{"compound": "LiLa2VO6", "space_group": "R-3", "method": "G0W0 with the Bethe-Salpeter equation (from r2SCAN)", "energy of the lowest direct exciton by G0W0 and the Bethe-Salpeter equation [eV]": 2.66, "calculated binding energy of the exciton that the optical gap counts [eV]": 0.81}
{"compound": "sodium lanthanum sulfide", "space_group": "R3m", "method": "G0W0 with the Bethe-Salpeter equation (from r2SCAN)", "energy of the lowest direct exciton by G0W0 and the Bethe-Salpeter equation [eV]": 3.80, "calculated binding energy of the exciton that the optical gap counts [eV]": 0.39}
{"compound": "Na2LiPO4", "space_group": "Pc", "method": "G0W0 with the Bethe-Salpeter equation (from r2SCAN)", "energy of the lowest direct exciton by G0W0 and the Bethe-Salpeter equation [eV]": 7.28, "calculated binding energy of the exciton that the optical gap counts [eV]": 1.22}
{"compound": "K2LiAl3F12", "space_group": "R-3m", "method": "G0W0 with the Bethe-Salpeter equation (from r2SCAN)", "energy of the lowest direct exciton by G0W0 and the Bethe-Salpeter equation [eV]": 10.46, "calculated binding energy of the exciton that the optical gap counts [eV]": 1.71}
{"compound": "CsNa2Pb2Cl7", "space_group": "P4/mmm", "method": "G0W0 with the Wannier-Mott model (from r2SCAN)", "energy of the lowest direct exciton by G0W0 and the Bethe-Salpeter equation [eV]": 3.82}
{"compound": "Mg3PN", "space_group": "Pm-3m", "method": "G0W0 with the Wannier-Mott model (from r2SCAN)", "energy of the lowest direct exciton by G0W0 and the Bethe-Salpeter equation [eV]": 2.82}
{"compound": "cesium triborate", "space_group": "Cc", "method": "G0W0 with the Bethe-Salpeter equation (from r2SCAN)", "energy of the lowest direct exciton by G0W0 and the Bethe-Salpeter equation [eV]": 7.27, "calculated binding energy of the exciton that the optical gap counts [eV]": 1.38}
{"compound": "BaGeN2", "space_group": "Cmce", "method": "G0W0 with the Wannier-Mott model (from r2SCAN)", "energy of the lowest direct exciton by G0W0 and the Bethe-Salpeter equation [eV]": 3.57}
{"compound": "NaMg2PBr2", "space_group": "P-3m1", "method": "G0W0 with the Wannier-Mott model (from r2SCAN)", "energy of the lowest direct exciton by G0W0 and the Bethe-Salpeter equation [eV]": 3.95}
{"compound": "RbLu2ScO5", "space_group": "R3m", "method": "G0W0 with the Bethe-Salpeter equation (from r2SCAN)", "energy of the lowest direct exciton by G0W0 and the Bethe-Salpeter equation [eV]": 5.27}
{"compound": "AgScSeS", "space_group": "R3m", "method": "G0W0 with the Wannier-Mott model (from r2SCAN)", "energy of the lowest direct exciton by G0W0 and the Bethe-Salpeter equation [eV]": 3.01}
{"compound": "ThTiO4", "space_group": "I41/amd", "method": "G0W0 with the Bethe-Salpeter equation (from r2SCAN)", "energy of the lowest direct exciton by G0W0 and the Bethe-Salpeter equation [eV]": 5.48, "calculated binding energy of the exciton that the optical gap counts [eV]": 0.90}